{"compound": "fragmentation of cyclo[CH(SiCl)CHCHCHCH] into cyclopentadienyl and SiCl (all species adsorbed) on the (021) plane of C49-TiSi2 (Si termination, axes ordered a < c < b)", "method": "harmonic transition-state theory on r2SCAN+rVV10//rev-vdW-DF2", "remark": "the same calculation in rev-vdW-DF2 missed its lab check on barriers", "log10 kf(200 °C) in s⁻¹": 6.0, "log10 kf(300 °C) in s⁻¹": 7.5, "log10 kf(400 °C) in s⁻¹": 8.5, "log₁₀(k_−1/s⁻¹), reverse step, per site with θ = 1 for each reacting adsorbate, T = 300 °C": 6.5}
{"compound": "magnesium oxide (MgO)", "space_group": "Fm-3m, No. 225", "system": "point defect Bi_{Mg}, dopant-favourable growth limit, (Δμ_Bi, Δμ_Mg) = (0, -3.81) eV with respect to the elements", "method": "r2SCAN with HSE06 band edges", "remark": "an unsure finite-size correction; not checked against measurements", "formation energy at the VBM for charge state +3 [eV]": -2.83, "formation energy at the VBM for charge state +2 [eV]": -1.52}
{"compound": "isolated Si⁰–Cu⁰ atom pair", "system": "pair energy minus the sum of the isolated-atom energies, lowest state found", "method": "scalar-relativistic r2SCAN", "remark": "not checked against measurements", "interaction energy at a separation of 1.8 Å [eV]": -1.518, "interaction energy at a separation of 2 Å [eV]": -2.469}
{"compound": "gas-phase reaction SiCl2(NMe3) → SiCl2 + NMe3", "method": "ωB97M-V//PBE0-D3(BJ)", "remark": "not checked against measurements", "bond strength as the dissociation enthalpy at T = 298 K [kJ/mol]": 113.5, "G(products) − G(reactants) at 298 K and 1 bar [kJ/mol]": 63, "G(products) − G(reactants) at 500 K and 1 bar [kJ/mol]": 29, "G(products) − G(reactants) at 700 K and 1 bar [kJ/mol]": -4}
{"compound": "NH2OH-induced Ta-O bond rupture in the TaO(OH)2-OTaO(OH)2 cluster model of Ta2O5 in aqueous media with the reagent's O as the donor atom", "system": "3 extra explicit H2O, [etchant] = 1 M, incoming ligand coordinates to the metal first", "method": "ωB97M-V/SMD//B3LYP-D4", "remark": "this method missed its lab check; the metal has fewer neighbors than in many solids, so may react far more easily than its film; the metal may hold too few waters; ωB97M-V's barriers on metals are below measured ones; forms with a further bridge, which can be much lower, were left out", "gas-phase electronic contribution to the activation free energy at 25 °C [kJ/mol]": 50.9, "continuum solvation contribution to the Gibbs energy of activation at 25 °C [kJ/mol]": 6.7, "zero-point correction to the Gibbs free energy barrier at 25 °C [kJ/mol]": -3.4, "thermal enthalpy contribution to ΔG‡ at 25 °C [kJ/mol]": -0.5, "entropy term (-TΔS) of the free energy barrier at 25 °C [kJ/mol]": -0.6}
{"compound": "amorphous 2:3:1 indium-gallium-zinc oxide", "system": "O atom (neighbours Ga at 1.83 Å (which has 4 O), Zn at 1.93 Å (5 O), In at 2.09 Å (4 O); 3.13 Å from the defect) at an O vacancy (charge +1; the missing O was bonded to 3 In; nearest metals In at 2.0 Å, In at 2.1 Å, In at 2.5 Å, Zn at 3.4 Å and Ga at 3.5 Å)", "method": "r²SCAN", "remark": "a learned potential made the glass; this form is never the stable one in HSE06", "local s spin magnetization inside the PAW sphere [electrons]": 0.004, "on-site p spin magnetisation within the PAW radius [electrons]": 0.050}
{"compound": "HfCl2(OH)2 → HfCl(OH)2 + Cl (gas phase)", "method": "CCSD(T)//ωB97X-D3(BJ)", "remark": "not checked against measurements", "0 K bond dissociation energy [eV]": 5.30}
{"compound": "the gas-phase reaction CuCp(PH3) → CuCp + PH3", "method": "a collision-limit estimate on r2SCAN-D4//PBE0-D3(BJ)", "remark": "not checked against measurements", "log10 of an upper bound on the high-pressure rate constant in s⁻¹ at 200 °C": -5.6, "log10 of an upper bound on the high-pressure rate constant in s⁻¹ at 300 °C": -1.5, "log10 of an upper bound on the high-pressure rate constant in s⁻¹ at 400 °C": 1.4}
{"compound": "gaseous FeI2⁺", "system": "sextet, cation of: iron diiodide", "method": "B2GP-PLYP-D3(BJ)//ωB97X-D3(BJ)", "remark": "the quartet is spin-contaminated, so the true gap may differ much; a ground state's spin is unsure", "E_elec(S = 3/2) − E_elec(S = 5/2) [eV]": 0.44}
{"compound": "polar orthorhombic (Pca21) HfO2 with La on 6.25% of the cation sites, Y on 6.25% of the cation sites and compensating vacancies on 3.12% of the O sites", "system": "stress-free, one quasi-random Hf28La2Y2O62 cell, uniform polarization reversal with oxygen crossing the cation planes, through Pbcm", "method": "LDA", "remark": "not checked against measurements", "ferroelectric switching energy barrier [meV per formula unit]": 163.7, "ΔE(reversed − initial), same dopant site occupancy [meV per formula unit]": 0.6, "spontaneous polarisation along c, taken as half the switched charge [μC/cm²]": 71.9}
{"compound": "bare Mo(110) surface", "system": "trimethylgallium adsorbed on a full inhibitor layer of (dimethylamino)trimethylsilane (bound by SiMe3(NMe2) → SiC5H14N* + ½ H2; 2.0 per nm²), less one molecule per cell,, in-plane cell area 1.54 nm²", "method": "transition-state theory on optB88-vdW//r2SCAN+rVV10", "remark": "not checked against measurements; with estimated vibrations", "Arrhenius E_des for intact molecular desorption at 250 °C [eV]": 1.68, "common logarithm of k_des in s⁻¹ for the molecularly adsorbed species leaving intact at 150 °C": -1.6, "common logarithm of k_des in s⁻¹ for the molecularly adsorbed species leaving intact at 250 °C": 2.2, "common logarithm of k_des in s⁻¹ for the molecularly adsorbed species leaving intact at 350 °C": 4.8}
{"compound": "O vacancy in Mo(110)/a-Al2O3/Mo(110) with Δn_O = +6.2 nm⁻²", "system": "amorphous Al2O3 region, 6.0 Å away from the last atomic plane of the electrode at interface 1, bonded to 3×Al, 8.9×10¹³ cm⁻²", "method": "LAK", "remark": "one site in one model; includes a wider rearrangement of the stack; a lone defect's would differ; not checked against measurements", "E_f(EF,electrode) relative to molecular O2 [eV]": 5.67, "scavenging energy for moving this site's O to an interstitial site inside the electrode (negative = favourable) [eV]": 4.65, "O transfer energy from this site to the nearer interface (negative = favourable) [eV]": 1.02}